{"formula": "Hf2N3Zr2", "sg": "C2/m, monoclinic", "xc": "linear response in r2SCAN", "electron-phonon coupling λ": 0.51}
{"formula": "SbSc3Te2", "sg": "C2/c, monoclinic", "xc": "linear response in r2SCAN", "electron-phonon coupling λ": 0.35}